* interface of ZnTe0.75Se0.25 with CdSe, coherently strained to (001)-oriented ZnTe: HSE06 with spin–orbit coupling conduction band discontinuity ΔEc (positive if higher in CdSe) -1.052 eV, valence band discontinuity ΔEv (positive if higher in ZnTe0.75Se0.25) 0.685 eV, theoretical Eg(ZnSe0.25Te0.75) 1.748 eV, theoretical Eg(CdSe) 1.381 eV
* BaZnF4(010)/CuBS2(110) stack: r2SCAN+rVV10 ideal work of separation (W_sep) 0.26 J m⁻², shortest distance across the interface 2.87 Å, interface dipole 0.14 eV
* Tl(0001)/TaN-ended ε-TaN-type TaN(0001) interface: r2SCAN+rVV10 separation work 1.17 J m⁻², Wad (capped at 2γ_metal) 0.94 J m⁻², angle of contact 0 °, interface spacing 2.52 Å
* Ti5Si4(001)/HoAuSn(100) stack: r2SCAN+rVV10 shortest distance across the interface 2.50 Å, interface dipole -0.44 eV
* B13C2(0001)/AlAs(110) stack: r2SCAN+rVV10 (remark: this method failed a lab check: work of separation) ideal work of separation (W_sep) 1.78 J m⁻²
* tetragonal MoO2(101) contact to CaPdF6(01-12): r2SCAN+rVV10 with HSE06 band edges (remark: this method failed a lab check: a barrier's change between two metals on one substrate) Schottky barrier Φn 1.22 eV, Schottky barrier Φp 3.22 eV
* CoSi(110)/cubic CdSe(110) stack: r2SCAN+rVV10 shortest distance across the interface 2.27 Å, interface dipole 0.61 eV
* MoAl5 contact on 4H-SiC(0001): DFT-r2SCAN interfacial energy γ 1.71 J m⁻²
* single-layer HfSe2/Nb2CS2 interface: r2SCAN+rVV10 unrelaxed separation energy per unit area 0.277 J m⁻², interface distance d 3.316 Å, work function Φ of the contact 5.791 eV, ΔE_vac on adding the sheet -0.118 eV
* Zr3In contact on CdSe(0001): DFT-r2SCAN interfacial energy γ -0.57 J m⁻²
* interface of CdS with ZnTe0.625S0.375, coherently strained to (001)-oriented InP: HSE06 with spin–orbit coupling conduction band discontinuity ΔEc (positive if higher in ZnTe0.625S0.375) 0.908 eV, valence band discontinuity ΔEv (positive if higher in CdS) -1.148 eV, theoretical Eg(CdS) 2.092 eV, theoretical Eg(ZnS0.375Te0.625) 1.851 eV
* ScNi2(100)/NbSe3(001) stack: r2SCAN+rVV10 ideal work of separation (W_sep) 2.55 J m⁻², shortest distance across the interface 2.30 Å, junction contact potential -1.47 eV
* Se in place of N at the interface of Pt(001) on GaN(0001), 1.42×10¹⁴ per cm²: DFT-HSE06 (remark: a lone dopant may differ; an idealized interface; the same calculation in r2SCAN failed its lab check on Si and Ge) energy difference ΔE (N site in the bulk-like region of GaN minus main interfacial site) 2.42 eV, total energy with the impurity replacing N in the fourth atomic layer of GaN minus that with it at the main interface site 1.25 eV, E_rel (N site, GaN atomic layer 2, main interface site = 0) 0.00 eV
* PdSn3 contact on ZnO(10-10): r2SCAN with HSE06 band edges (remark: this method failed its lab check) Schottky barrier Φn -0.02 eV, Schottky barrier Φp 2.52 eV
* P-3m1 PtS2(0001) on Cmc21 Ag2GeS3(100): r2SCAN+rVV10 ideal work of separation (W_sep) 0.29 J m⁻², shortest distance across the interface 3.20 Å, interface dipole -0.08 eV
* amorphous La0.9Nb0.1O1.6/GaN gate stack: r2SCAN with hybrid band edges (remark: a learned potential made the glass) valence-edge offset (barrier for holes) 0.263 eV